clean TiN(100) surface, surface Ti atom (bonded to 5 N, and to C of the adsorbate; 0.1 Å below the adsorbate-free surface's top heavy atom; one of 2 alike) beside intact adsorbed AlMe3, coverage 0.86 per nm² / r2SCAN+rVV10 / minimum Ti–N bond length: 2.06 angstrom / longest Ti–N bond: 2.19 angstrom / surface–adsorbate Ti–C bond length: 2.62 angstrom